First-principles data

## P4/mmm TiAl (101) with a P213 PtAl (100) overlayer
r²SCAN+rVV10 results
work of separation: 3.42 J m-2
minimum atom–atom distance between film and substrate: 2.49 Å
contact potential difference: 0.186 eV

## CrPt on an amorphous ZrO2 substrate
r²SCAN results
remark: a learned potential made the glass
Φ_m of the separated electrode: 4.37 eV
work of adhesion W_ad for rigid separation: 2.62 J m-2

## W on ZnSe(001)
r²SCAN with HSE06 band edges results
remark: this method failed a lab check: a barrier's change between two contacts on one III–V crystal; this method failed a lab check: a barrier's change between two nitrides or other such compounds on Si or Ge
electron Schottky barrier: 1.44 eV
hole Schottky barrier: 0.851 eV

## I4mm BaSrTi2O6 (110) [perovskite (100)] with a P63/mmc AuSn (10-10) overlayer
r²SCAN+rVV10 results
minimum atom–atom distance between film and substrate: 2.14 Å
interface dipole potential step ΔV: 0.181 eV

## Pnma SrV2O6(100) on R-3m GeSb2Te4(0001)
r²SCAN+rVV10 results
work of separation: 0.202 J m-2
minimum atom–atom distance between film and substrate: 2.90 Å
interface dipole potential step ΔV: 1.73 eV

## R-3c Al2O3 (0001) with a P42/mmc PtS (112) overlayer, fit 2
r²SCAN+rVV10 results
work of separation: 1.17 J m-2
minimum atom–atom distance between film and substrate: 2.27 Å
interface dipole potential step ΔV: 0.0616 eV

## P21/c HfO2(10-1) on P4/mmm K2PtCl4(111)
r²SCAN+rVV10 results
work of separation: 0.573 J m-2
minimum atom–atom distance between film and substrate: 2.49 Å
interface dipole potential step ΔV: 0.986 eV

## P-6m2 LiPd(10-10) on I-42d ZnCN2(110)
r²SCAN+rVV10 results
remark: this method failed a lab check: work of separation
work of separation: 1.03 J m-2

## Imma Zn2SnO4 (001) [spinel (100)] with a Fm-3m ScSe (100) overlayer
r²SCAN+rVV10 results
minimum atom–atom distance between film and substrate: 1.88 Å
interface dipole potential step ΔV: -0.710 eV

## I4/mcm W2B (001) with a Fm-3m Pd (100) overlayer
r²SCAN+rVV10 results
work of separation: 5.89 J m-2
minimum atom–atom distance between film and substrate: 2.59 Å
contact potential difference: -0.000470 eV

## hexagonal Sc5Ge3 in P63/mcm, (11-22) surface plane
r²SCAN results
surface formation energy: 1.45 J m-2

## P-31m Li2ZrF6 (10-10)/P42/mnm TiO2 (100) heterostructure
r²SCAN+rVV10 with HSE06 band edges results
hole barrier from Li2ZrF6 into TiO2: -2.13 eV
electron barrier from TiO2 into Li2ZrF6: 3.48 eV

## P6/mmm YSi2(10-10) on Fm-3m Ba2MgWO6(100)
r²SCAN+rVV10 results
minimum atom–atom distance between film and substrate: 1.79 Å
interface dipole potential step ΔV: 0.722 eV

## P-3m1 MgAl2C2(0001) on Fd-3m Ge(111)
r²SCAN+rVV10 results
work of separation: 1.50 J m-2
minimum atom–atom distance between film and substrate: 2.08 Å
interface dipole potential step ΔV: -1.55 eV

## F-43m CdSe (110) with a Cmcm BaPd (010) overlayer
r²SCAN+rVV10 results
minimum atom–atom distance between film and substrate: 2.49 Å
interface dipole potential step ΔV: -2.61 eV

## orthorhombic V4C3 in Cmmm
r²SCAN results
volume: 9.9 A^3/atom